Computed values

CuGa$_2$O$_2$(PO$_4$) (space group #15) / DFT-HSE06 / net moment 0.0 μB/atom
cinnabar-type HgSe (space group #154) / DFT-r2SCAN / net moment 0.0 μB/atom
Hf$_{17}$Ge$_{18}$ (space group #4) / DFT-PBEsol / net moment 0.0 μB/atom
CsSc$_4$FeOsTe$_2$ (space group #65) / DFT-r2SCAN (remark: the magnetic order is undecided) / net moment 0.0 μB/atom
LiPrCo$_{26}$Ni$_{14}$Al$_4$B$_{12}$ (space group #160) / DFT-r2SCAN (remark: 4f moments left out) / net moment 0.7 μB/atom
Zr$_{19}$MoSb$_{12}$N$_3$Te (space group #149) / DFT-r2SCAN / net moment 0.0 μB/atom
Ca$_3$Sc$_3$AlSi$_2$ (space group #69) / DFT-r2SCAN / net moment 0.0 μB/atom
MgWO4 (space group P-1) / DFT-r2SCAN / net moment 0.0 μB/atom
Cu$_2$ZnSiSe$_4$ (space group #82) / DFT-PBEsol / net moment 0.0 μB/atom
Ni$_{11}$AuSn$_4$Te$_8$ (space group #194) / DFT (LDA) / net moment 0.0 μB/atom
GdBiV$_6$O$_{18}$ (space group #1) / DFT-r2SCAN (remark: the magnetic order is undecided) / net moment 0.3 μB/atom
Hg$_3$SiS$_2$F$_6$ (space group #164) / HSE06+D3 / net moment 0.0 μB/atom
EuSn$_{22}$WO$_{48}$ (space group #35) / DFT-r2SCAN (remark: the magnetic order is undecided) / net moment 0.0 μB/atom
In$_7$Ga$_5$O$_{18}$ (space group #8) / DFT-r2SCAN / net moment 0.0 μB/atom
Mn(SO$_4$)(SeO$_3$) (space group #147) / r2SCAN+rVV10 / net moment 0.0 μB/atom
Ba$_2$YTaO$_6$ (space group #87) / DFT-r2SCAN / net moment 0.0 μB/atom
Mg$_5$PtV$_{12}$O$_{36}$ (space group #2) / DFT-r2SCAN / net moment 0.0 μB/atom
Nb$_7$V$_8$SiO$_{32}$ (space group #1) / r2SCAN+U (remark: the magnetic order is undecided) / net moment 0.1 μB/atom
CuMgZnInTe$_4$ (space group #82) / r2SCAN+rVV10 / net moment 0.0 μB/atom
RbTlPdI$_4$ (space group #123) / vdW-DF-cx / net moment 0.0 μB/atom
PtSc$_2$Te$_2$ (space group #164) / DFT-r2SCAN / net moment 0.0 μB/atom
CuMnTiO$_4$ (space group #74) / r2SCAN+U / net moment 0.0 μB/atom
CsCu3Co4Ge2O12 (space group P321) / r2SCAN+U / net moment 0.0 μB/atom
Cs$_3$Cu$_2$Br$_5$ (space group #62) / r2SCAN+rVV10 / net moment 0.0 μB/atom
Li$_2$ZrN$_2$ (space group #164) / r2SCAN+D4 / net moment 0.0 μB/atom
TlGaCl$_6$ (space group #2) / r2SCAN+rVV10 / net moment 0.0 μB/atom
Ba$_2$Sc$_2$GeO$_3$ (space group #129) / DFT-r2SCAN / net moment 0.0 μB/atom
K$_3$Mo$_4$O$_{12}$ (space group #148) / DFT-HSE06 / net moment 0.2 μB/atom
NiHg2 (space group I4/mmm) / DFT-r2SCAN / net moment 0.0 μB/atom
BaAgCuSiSe4 (space group I-4) / DFT-r2SCAN / net moment 0.0 μB/atom
Hf7Al3B20 (space group P6/mmm) / DFT-r2SCAN / net moment 0.0 μB/atom
Ac4Mg7Ge6 (space group C2/m) / DFT-r2SCAN / net moment 0.1 μB/atom